Computed values

* Br2H8N4Zn (space group C2/m): DFT-r2SCAN unit cell dimension a 9.303 angstrom, length of lattice vector b 8.252 angstrom, unit cell dimension c 4.182 angstrom
* SnGe2Se2Te (space group P3m1), Ga substituting for Sn, 1 in 4: DFT-PBE unit cell dimension a 4.095 angstrom, unit cell dimension c 10.76 angstrom, average distance from the impurity site to the 3 nearest atoms 2.808 angstrom, relative change in mean atomic volume -2.153 %
* β-Si3N4 (space group P63/m), Al substituting for Si, 1 in 12: DFT-PBEsol unit cell dimension a 7.671 angstrom, unit cell dimension c 2.924 angstrom, average distance from the impurity site to the 4 nearest atoms 1.833 angstrom, relative change in mean atomic volume 1.611 %
* Al3As3In3P2Sb (space group P31m): DFT-PBEsol unit cell dimension a 7.180 angstrom, unit cell dimension c 6.823 angstrom
* HfSe6TiZr (space group P3m1), bromine substituting for selenium (Br_Se) (site 5 of 6), x_Br = 4.17%: PBE+D3(BJ) unit cell dimension a 3.643 angstrom, unit cell dimension c 18.04 angstrom, average distance from the impurity site to the 3 nearest atoms 2.757 angstrom, relative change in mean atomic volume 0.371 %
* GeS8V4 (space group I-4m2): DFT-PBE unit cell dimension a 6.863 angstrom, unit cell dimension c 9.706 angstrom
* Al3N2P (space group P3m1): DFT-PBE unit cell dimension a 3.324 angstrom, unit cell dimension c 8.448 angstrom
* Sb2Se2Te, atomically thin sheet, at an in-plane biaxial strain of -1.6%: DFT (LDA) unit cell dimension a 3.987 angstrom, vertical distance between the top and bottom atoms 7.020 angstrom
* Co2NiSi3Ti3 (space group Amm2): DFT-PBE unit cell dimension a 3.703 angstrom, length of lattice vector b 10.44 angstrom, unit cell dimension c 6.075 angstrom, density ρ 5.718 g/cc, mean distance to the closest neighbouring atom 2.415 angstrom, average nearest-neighbor distance around Si (CN = 9) 2.481 angstrom
* As3In4P (space group P3m1): DFT-PBE unit cell dimension a 4.328 angstrom, unit cell dimension c 14.22 angstrom
* SnGe5Si2 (space group P3m1), As substituting for Sn, 1 in 4: DFT-r2SCAN unit cell dimension a 4.020 angstrom, unit cell dimension c 13.25 angstrom, average distance from the impurity site to the 4 nearest atoms 2.509 angstrom, relative change in mean atomic volume -1.078 %
* AsBPTl (space group R3m), germanium substituting for arsenic (Ge_As), x_Ge = 25%: DFT-PBEsol unit cell dimension a 3.695 angstrom, unit cell dimension c 19.68 angstrom, average distance from the impurity site to the 3 nearest atoms 2.189 angstrom, relative change in mean atomic volume -1.643 %
* NaReO4 (sodium perrhenate) (space group C2/c): DFT-r2SCAN unit cell dimension a 7.545 angstrom, length of lattice vector b 11.58 angstrom, unit cell dimension c 5.335 angstrom
* antifluorite lithium telluride: DFT-PBEsol unit cell dimension a 6.447 angstrom, density ρ 3.506 g/cc, mean distance to the closest neighbouring atom 2.792 angstrom, shortest interatomic contact 2.792 angstrom; vs measured: a = 6.51 Å (cF12), density 3.39 g/cm³ (fluorite, X-ray)
* Mn2IrGe (space group F-43m), Sb substituting for Ge, 12.5% Sb: DFT-PBEsol (remark: doubtful) unit cell dimension a 5.889 angstrom, average distance from the impurity site to the 8 nearest atoms 2.620 angstrom, relative change in mean atomic volume 1.807 %
* MgO (magnesium oxide) (space group Fm-3m): DFT-PBEsol unit cell dimension a 4.210 angstrom, density ρ 3.588 g/cc, mean distance to the closest neighbouring atom 2.105 angstrom, average nearest-neighbor distance around O (CN = 6) 2.105 angstrom; vs measured: a = 4.213 Å (bulk), density 3583 kg/m³ (periclase)
* AlCu (space group P63/mmc): DFT-r2SCAN unit cell dimension a 2.742 angstrom, unit cell dimension c 8.110 angstrom
* AlAs (aluminum arsenide) (space group Cmc21): DFT-PBEsol unit cell dimension a 4.012 angstrom, length of lattice vector b 6.938 angstrom, unit cell dimension c 6.587 angstrom, density ρ 3.692 g/cc, mean distance to the closest neighbouring atom 2.457 angstrom, average nearest-neighbor distance around As (CN = 4) 2.460 angstrom; vs measured: AlAs (zincblende, F-43m): density 3.7 g/cm³ (298 K)
* zinc-blende indium phosphide, tin substituting for indium (Sn_In), x_Sn = 12.5%: DFT-PBE unit cell dimension a 5.998 angstrom, average distance from the impurity site to the 4 nearest atoms 2.620 angstrom, relative change in mean atomic volume 1.989 %
* AlAs4In3 (space group Cm): DFT (LDA) unit cell dimension a 13.87 angstrom, length of lattice vector b 4.185 angstrom, unit cell dimension c 7.243 angstrom, density ρ 5.385 g/cc, mean distance to the closest neighbouring atom 2.518 angstrom, lattice angle β of the conventional cell 100.0 °
* LiRh2As (space group Fm-3m), Pt substituting for Rh, 1 in 16: DFT-PBEsol unit cell dimension a 5.866 angstrom, average distance from the impurity site to the 8 nearest atoms 2.569 angstrom, relative change in mean atomic volume 0.807 %
* GeSb2Te4 (GST124) (space group R3m), indium substituting for germanium (In_Ge), site fraction 1/4: rev-vdW-DF2 unit cell dimension a 4.292 angstrom, unit cell dimension c 41.34 angstrom, average distance from the impurity site to the 3 nearest atoms 2.965 angstrom, relative change in mean atomic volume 0.763 %
* C2MoSi (space group P3m1), iron substituting for molybdenum (Fe_Mo) (site 2 of 2), site fraction 1/8: DFT-PBE unit cell dimension a 3.110 angstrom, unit cell dimension c 10.90 angstrom, average distance from the impurity site to the 4 nearest atoms 1.906 angstrom, relative change in mean atomic volume -1.653 %
* hexagonal zinc sulfide, gallium substituting for zinc (Ga_Zn), x_Ga = 5.56%: DFT-PBEsol unit cell dimension a 3.798 angstrom, unit cell dimension c 6.234 angstrom, average distance from the impurity site to the 4 nearest atoms 2.452 angstrom, relative change in mean atomic volume 1.344 %
* Pb3S2Se (space group I4/mmm): DFT-PBEsol unit cell dimension a 4.219 angstrom, unit cell dimension c 17.88 angstrom, density ρ 7.980 g/cc, mean distance to the closest neighbouring atom 2.943 angstrom, shortest interatomic contact 2.924 angstrom
* ZrCl3 (zirconium trichloride) (space group P63/mcm): PBE+D3(BJ) unit cell dimension a 6.337 angstrom, unit cell dimension c 6.008 angstrom; vs measured: a = 6.384, c = 6.134 Å (β)
* Cr3FeO6 (space group R3): DFT-PBE unit cell dimension a 4.964 angstrom, unit cell dimension c 13.86 angstrom
* O6PbSr2Ti (space group P4mm): DFT-PBE unit cell dimension a 3.920 angstrom, unit cell dimension c 9.840 angstrom
* AgAl3 (space group C2/m): DFT-PBE unit cell dimension a 9.676 angstrom, length of lattice vector b 2.855 angstrom, unit cell dimension c 4.968 angstrom
* MoS4Sn (space group P-6m2), chlorine substituting for sulfur (Cl_S) (next to 3 Sn), x_Cl = 25%: r2SCAN+D3(BJ) unit cell dimension a 3.363 angstrom, unit cell dimension c 12.66 angstrom, average distance from the impurity site to the 3 nearest atoms 2.792 angstrom, relative change in mean atomic volume 3.143 %
* rutile (titanium dioxide): DFT (LDA) unit cell dimension a 4.548 angstrom, unit cell dimension c 2.917 angstrom; vs measured: a = 4.594, c = 2.958 Å (rutile, 298 K)
* Al2NP (space group R-3m): DFT-r2SCAN unit cell dimension a 3.153 angstrom, unit cell dimension c 16.44 angstrom